Calculated properties

crystal; theory; remark; result
amorphous In2O3-HfO2-ZrO2 (33.3 mol% In2O3 and 32 mol% ZrO2, balance HfO2); r²SCAN; a learned potential made the glass; dielectric constant κ (static) 19.7
amorphous HfO2-TiO2-Ta2O5 (37 mol% TiO2 and 5.8 mol% Ta2O5, balance HfO2); r²SCAN; a learned potential made the glass; dielectric constant κ (static) 22.8
amorphous Ge5Te62Se33; r2SCAN+rVV10; a learned potential made the glass; "volumetric mass density 5.305 g/cm^3; tensile modulus 18.6 GPa; mean coordination number 2.29; average bond length 2.665 Å; energy of formation 0.0699 eV/atom"
amorphous HfO2-doped In2O3 (14.8 mol% HfO2); r2SCAN with HSE06's shift; a learned potential made the glass; optical constant n at 633 nm 2.132
amorphous Hf0.58Sr0.23Si0.19O1.62N0.1; r2SCAN with HSE06's shift; a learned potential made the glass; "calculated Tauc gap 4.67 eV; optical constant n at 633 nm 1.927"
amorphous Si45Al25K16P14 oxide; r2SCAN with HSE06's shift; a learned potential made the glass; "calculated Tauc gap 6.76 eV; optical constant n at 633 nm 1.479"
amorphous Ta72Al20Ti8 oxide; r²SCAN; a learned potential made the glass; dielectric constant κ (static) 15.2
amorphous Al0.51B0.49O0.88N0.41; r2SCAN with HSE06's shift; a learned potential made the glass; "calculated Tauc gap 5.06 eV; optical constant n at 633 nm 1.738"
amorphous Ni46Fe38B16; r²SCAN; a learned potential made the glass; "volumetric mass density 7.993 g/cm^3; mean coordination number 12.2; average bond length 2.451 Å; energy of formation -0.0139 eV/atom"
amorphous Al2O3-HfO2-ZrO2-Y2O3 (26 mol% HfO2, 11.4 mol% ZrO2 and 4.9 mol% Y2O3, balance Al2O3); r2SCAN+rVV10; a learned potential made the glass; "volumetric mass density 4.851 g/cm^3; tensile modulus 160 GPa; mean cationic coordination number ⟨CN⟩ 5.20; average bond length 1.939 Å; energy of formation -3.40 eV/atom"
amorphous Ge40Ga12Se48; HSE; a learned potential made the glass; calculated bandgap energy with band tails omitted 1.85 eV
amorphous SnO2-ZnO-ZrO2-HfO2 (30 mol% ZnO, 23 mol% ZrO2 and 14 mol% HfO2, balance SnO2); r²SCAN; a learned potential made the glass; dielectric constant κ (static) 17.8
amorphous B0.7Al0.3O0.88N0.41; r²SCAN; a learned potential made the glass; dielectric constant κ (static) 5.46
amorphous S31Ge28As27Te14; r2SCAN+rVV10; a learned potential made the glass; "volumetric mass density 4.207 g/cm^3; tensile modulus 27.7 GPa; mean coordination number 2.82; average bond length 2.422 Å; energy of formation -0.0697 eV/atom"
amorphous Ge44Te24Se18Si14; r2SCAN with HSE06's shift; "a learned potential made the glass; this method failed a lab check: Tauc gap, between like materials"; calculated Tauc gap 0.653 eV
amorphous Se84Ge11Te5; r2SCAN+rVV10; a learned potential made the glass; "volumetric mass density 4.329 g/cm^3; tensile modulus 13.1 GPa; mean coordination number 2.23; average bond length 2.392 Å; energy of formation -0.00629 eV/atom"
amorphous Nb76Ge13Ga11 oxide; r2SCAN+rVV10; a learned potential made the glass; "volumetric mass density 4.166 g/cm^3; tensile modulus 57.2 GPa; mean cationic coordination number ⟨CN⟩ 5.29; average bond length 1.929 Å; energy of formation -2.62 eV/atom"
amorphous Y2O3-doped SiO2 (22.7 mol% Y2O3); r2SCAN+rVV10; a learned potential made the glass; "volumetric mass density 3.448 g/cm^3; tensile modulus 77.9 GPa; mean cationic coordination number ⟨CN⟩ 4.91; average bond length 1.962 Å; energy of formation -3.29 eV/atom"
amorphous Hf58Si27Ti15 oxide; r²SCAN; a learned potential made the glass; dielectric constant κ (static) 13.4
amorphous Se62Sb20Ge12Ga6; r2SCAN+D3; a learned potential made the glass; ΔE_f -0.264 eV/atom
amorphous Si0.54N0.46 (mass density 2.952 g cm⁻³); r2SCAN+rVV10; a learned potential made the glass; "tensile modulus 229 GPa; mean coordination number 3.54; average bond length 1.870 Å; energy of formation -0.751 eV/atom; scalar pressure 1.5 GPa"
amorphous Ti78Si13Ta9 oxide; r2SCAN+rVV10; a learned potential made the glass; "volumetric mass density 4.155 g/cm^3; tensile modulus 110 GPa; mean cationic coordination number ⟨CN⟩ 5.36; average bond length 1.905 Å; energy of formation -3.21 eV/atom"
amorphous Ge0.2As0.5Se0.3; r2SCAN with HSE06's shift; a learned potential made the glass; optical constant n at 1550 nm 3.425
amorphous Ge32Sb15Se28Te25; r2SCAN with HSE06's shift; "a learned potential made the glass; this method failed a lab check: Tauc gap, between like materials"; calculated Tauc gap 0.622 eV